Formula; Case; Functional; Remark; Result
near-interfacial V_O defect with one H atom added, a-SiO2 on a-InGaZnO4, model #2; 1.8 Å into the amorphous SiO2 from interface 2; HSE06; "one site in one model; includes a wider rearrangement of the stack; not checked against measurements"; "binding energy of H relative to a free H atom (positive if bound), charge state +1 before and after binding 4.06 eV; binding energy of H relative to a free H atom (positive if bound), Fermi level at the CBM of amorphous InGaZnO4 3.30 eV"
N-for-O substitution with H introduced near the bixbyite In2O3(001)/amorphous Al2O3 heterointerface; 7.2 Å into the bixbyite In2O3 from interface 1; HISS; "one site in one model; the passivant doesn't stay bonded at the defect; not checked against measurements"; "binding energy of H relative to a free H atom (positive if bound), charge state +2 before and after binding 3.20 eV; binding energy of H relative to a free H atom (positive if bound), charge state +1 before and after binding 3.93 eV"
substitutional N on an O site with added H near the amorphous Al2O3/amorphous InGaZnO4 interface; 2.7 Å into the amorphous InGaZnO4 from interface 2; HSE06; "one site in one model; not checked against measurements"; binding energy of H relative to a free H atom (positive if bound), charge state 0 before and after binding 4.62 eV
oxygen-vacancy–hydrogen complex near the interface of an amorphous HfO2 film on amorphous In3GaZn2O8; 6.4 Å into the amorphous In3GaZn2O8 from interface 1; HSE06; "one site in one model; the passivant doesn't stay bonded at the defect; not checked against measurements"; binding energy of H relative to a free H atom (positive if bound), charge state +1 before and after binding 3.37 eV
substitutional C on the Si site with added H near the SiO2/4H-SiC{0001} interface; 0.8 Å into the 4H-SiC from interface 1, the Si face, (0001), of 4H-SiC against SiO2; r²SCAN; "one site in one model; includes a wider rearrangement of the stack; its depth differs with its charge; the passivant doesn't stay bonded at the defect; not checked against measurements"; binding energy of H relative to a free H atom (positive if bound), charge state +1 before and after binding 3.68 eV
substitutional W on an Ga site with added H near the amorphous HfO2/amorphous InGa3Zn2O8 interface; 5.8 Å into the amorphous InGa3Zn2O8 from interface 1; HISS; "one site in one model; includes a wider rearrangement of the stack; not checked against measurements"; "binding energy of H relative to a free H atom (positive if bound), charge state +3 before and after binding 3.05 eV; binding energy of H relative to a free H atom (positive if bound), Fermi level at the VBM of amorphous InGa3Zn2O8 5.95 eV; H binding energy with E_F at midgap of a-InGa3Zn2O8 (free-atom reference, positive = bound) 4.04 eV; binding energy of H relative to a free H atom (positive if bound), Fermi level at the CBM of amorphous InGa3Zn2O8 2.58 eV"
oxygen-vacancy–hydrogen complex near the interface of an amorphous HfO2 film on amorphous InGaZn4O7; 0.9 Å into the amorphous InGaZn4O7 from interface 2; HSE06; "one site in one model; a nearby site is lower; a lower state of another sort isn't counted; a lower structure may be missing; the passivant doesn't stay bonded at the defect; its depth differs with its charge; not checked against measurements"; binding energy of H relative to a free H atom (positive if bound), Fermi level at the VBM of amorphous InGaZn4O7 5.38 eV
a Si dangling bond (backed by three O) with added H near the interface of SiO2 on Si(001); 3.1 Å into the amorphous SiO2 from interface 1; r²SCAN; "one site in one model; a lower structure may be missing; the same calculation in HSE06 missed its lab check"; "binding energy of H relative to a free H atom (positive if bound), charge state 0 before and after binding 4.29 eV; binding energy relative to an isolated H atom with the Fermi level at the Si valence band maximum (positive = bound) 4.29 eV; BE relative to gas-phase atomic H (E_F = (E_C + E_V)/2 of Si, positive = favorable binding) 4.29 eV; dissociation energy to release a free H atom with the Fermi level at the CBM of Si (positive if bound) 4.29 eV"
oxygen-vacancy–hydrogen complex near the interface of an amorphous Al2O3 film on amorphous In3GaZn2O8; 0.6 Å into the amorphous In3GaZn2O8 from interface 2; HISS; "one site in one model; not checked against measurements"; binding energy of H relative to a free H atom (positive if bound), charge state +1 before and after binding 3.47 eV
Sn on Ga's site with added H near the interface of amorphous HfO2 on amorphous InGaZnO4; 6.2 Å into the amorphous InGaZnO4 from interface 1; r²SCAN; "one site in one model; not checked against measurements"; "binding energy of H relative to a free H atom (positive if bound), charge state +1 before and after binding 1.80 eV; binding energy of H relative to a free H atom (positive if bound), Fermi level at the VBM of amorphous InGaZnO4 4.35 eV; H binding energy with E_F at midgap of a-InGaZnO4 (free-atom reference, positive = bound) 3.59 eV; binding energy of H relative to a free H atom (positive if bound), Fermi level at the CBM of amorphous InGaZnO4 2.84 eV"